Computed values

YCuAl (space group P31m, No. 157); r2SCAN meta-GGA; density of states within about 0.4 eV of the Fermi energy 0.534 states/eV per atom
WNiAl2 (space group Fm-3m, No. 225), substitutional zinc on the nickel site, 1-in-8 replacement; r2SCAN meta-GGA; density of states within about 0.4 eV of the Fermi energy 0.691 states/eV per atom
TiMo2Se6 (space group P3m1, No. 156), neutral molybdenum-site vacancy (site 1 of 2), 36 atoms/cell; HSE06 hybrid DFT; density of states within about 0.4 eV of the Fermi energy 0.282 states/eV per atom
Ru2Al3 (space group I4/mmm, No. 139), substitutional arsenic on the aluminum site (next to 6 Al and 8 Ru), doped with 16.7% arsenic; SCAN+rVV10 (remark: doubtful: the average over energy may be far from the value at the Fermi level itself, and can even change the other way); density of states within about 0.4 eV of the Fermi energy 0.248 states/eV per atom
CrIr8 (space group I4/mmm, No. 139), substitutional gold on the iridium site (next to 1 Cr and 11 Ir), 1-in-24 replacement; r2SCAN meta-GGA; density of states within about 0.4 eV of the Fermi energy 0.809 states/eV per atom
TaRu3 (space group Pm-3m, No. 221); WC; density of states within about 0.4 eV of the Fermi energy 1.121 states/eV per atom
Ti9Sc2Al25 (space group C2, No. 5), two solute atoms far from each other; r²SCAN+rVV10; density of states within about 0.4 eV of the Fermi energy 0.528 states/eV per atom
Cr4Fe (space group I4/m, No. 87); r2SCAN meta-GGA; density of states within about 0.4 eV of the Fermi energy 0.839 states/eV per atom; near-EF spin polarization 30.29 %; maximum site-projected spin moment 2.400 Bohr magnetons
V2W3C2N3 (space group P3m1), B substituting for N (next to 6 W), 1 in 12; HSE12s; density of states within about 0.4 eV of the Fermi energy 0.107 states/eV per atom
LuY2Fe9 (space group R-3m); DFT (PBEsol); density of states within about 0.4 eV of the Fermi energy 1.051 states/eV per atom; near-EF spin polarization -11.72 %; maximum site-projected spin moment 1.873 Bohr magnetons
RuNiCu2Al4 (space group Amm2, No. 38); BEEF-vdW; density of states within about 0.4 eV of the Fermi energy 0.316 states/eV per atom
Cu2ZnGaTe4 (space group I-42m, No. 121); r²SCAN+SOC; density of states within about 0.4 eV of the Fermi energy 0.410 states/eV per atom
Hf5Ta2C7 (space group P-1), neutral B interstitial, 28-atom cell; HSE06 hybrid DFT; density of states within about 0.4 eV of the Fermi energy 0.185 states/eV per atom
CuCo2Te4 (space group I41/amd, No. 141), neutral tellurium on the copper site, 28 atoms/cell; r²SCAN-L; density of states within about 0.4 eV of the Fermi energy 0.448 states/eV per atom
Mg2Ga (space group R32, No. 155), neutral boron interstitial, 24 atoms/cell; r²SCAN+D3(BJ)-ATM; density of states within about 0.4 eV of the Fermi energy 0.350 states/eV per atom
CaIrInGa2Al (space group Pmma, No. 51), substitutional sodium on the calcium site, 1-in-4 replacement; DFT (PBEsol); density of states within about 0.4 eV of the Fermi energy 0.294 states/eV per atom